DFT results

r2SCAN meta-GGA run on Ho3AlC (Pm-3m) finished: absorption of a small sphere in water (400 to 700 nm) = 11 μm²/μm³, absorption of a small sphere in water (700 to 1350 nm) = 4.9 μm²/μm³
r²SCAN+rVV10 run on C7H12Cl3NO4S (P-1) finished: quadrupole coupling size (S) = 44.8 MHz, highest NQR line (S) = 23.8 MHz
r2SCAN meta-GGA run on AgF7Ir (Pnma, no. 62) finished: net moment = 0.00 μB/atom
r2SCAN meta-GGA run on AlAu4YZn2 (R-3m, no. 166) finished: electrons per atom (filled shells, Y 4d) = 2.3, band centre from the Fermi level (filled shells, Y 4d) = -2.54 eV, electrons per atom (filled shells, Au 5d) = 9.7, band centre from the Fermi level (filled shells, Au 5d) = -5.23 eV, electrons per atom (filled shells, Zn 3d) = 10, band centre from the Fermi level (filled shells, Zn 3d) = -7.70 eV
r2SCAN meta-GGA run on CoMn3 (P4/mmm, no. 123) finished: mean Bader basin volume (Mn) = 12.9 Å³, mean Bader basin volume (Co) = 13.7 Å³
r²SCAN+rVV10 run on K5NaBr6 (C2/m) finished: field gradient Vzz (Na) = -0.038 ×10²¹ V/m², field gradient's asymmetry (Na) = 0.22, quadrupole coupling size (Na) = 0.095 MHz, highest NQR line (Na) = 0.048 MHz
r2SCAN meta-GGA run on Cu4NiPd4 (I4/mmm, no. 139) finished: plasma frequency = 4.49 eV, rms Fermi velocity = 4.87 ×10⁵ m/s, resistivity times mean free path = 13.8 ×10⁻¹⁶ Ω m², lowest plasma frequency = 4.41 eV, highest plasma frequency = 4.62 eV, resistivity times mean free path along best axis = 12.3 ×10⁻¹⁶ Ω m²
r²SCAN+rVV10 shifted to the HSE06 gap run on Br6Li2Pu (P-31c, no. 163) finished: refractive index at long wavelengths = 1.96, electronic permittivity = 3.83, refractive index at 589 nm = 2.07, birefringence at long wavelengths = 0.085, birefringence at 589 nm = 0.140, onset of direct absorption at 1 per μm = 2.33 eV